Simulation summary

bare Si(100), with buckled dimers (p(2×2)) versus amorphous Si3N4 with 4.3 NH2 and 4.3 NH per nm², initial uptake of PCl3 with no inhibitor, precursor partial pressure 10 Pa; transition-state theory on r2SCAN+rVV10 (no better than guessing on published processes) (remark: this method missed its lab check on sticking probabilities; first steps on ideal surfaces, not a film's selectivity; one patch of a glass that a learned potential made; the slab has a lower form; this approach missed its lab check on selectivity; uptake on bare Si may be too high); log₁₀ of the uptake rate on bare Si relative to that on Si₃N₄ (T = 400 °C) 1.4; log₁₀ of the uptake rate on bare Si relative to that on Si₃N₄ (T = 500 °C) 1.8; log₁₀ of the uptake rate on bare Si relative to that on Si₃N₄ (T = 600 °C) 2.0